[SCAN] Pb3ZrHfSnO9 (Pm) (remark: doubtful: it includes the strain energy of another functional's geometry): energy relative to the composition-weighted average of Pb3ZrSn2O9 and Pb3ZrHf2O9 in their Amm2 forms = -4.183 meV per atom